Computed values

Crystal	Symmetry	Case	Functional	Remark	Result	experiment
Ta4CuC	C2/m	-	r2SCAN	-	magnetic moment per atom 0.00 μB per atom	-
AcThPaO6	Imm2	-	r2SCAN	-	bulk modulus B_0 188 GPa	-
Th5CdAs4	I4/m	-	r2SCAN+rVV10	-	enthalpy of formation -1.23 eV per atom	-
TlYbZnCl7	P-1	-	r2SCAN	the magnetic order is undecided	magnetic moment per atom 0.10 μB per atom	-
Na2SrSi4	I-42m	-	r2SCAN	-	enthalpy of formation -0.09 eV per atom	-
K7Ti8Te16	R-3m	(10-11)-oriented surface	r2SCAN+rVV10	-	specific surface energy 0.42 J m-2	-
alpha-iron(III) oxide	-	-	r2SCANh	-	magnetic moment per atom 0.00 μB per atom	saturation moment per atom 0.002 μB (α (hematite), in a saturating field, along perpendicular to [111], weak ferromagnetic moment of canted antiferromagnet)
B2O3	Pbcn	-	derived from r2SCAN and from AFQMC on cohesion (with the RPA's size correction)	-	atomization energy per unit volume calculated with AFQMC 0.885 eV/Å³	-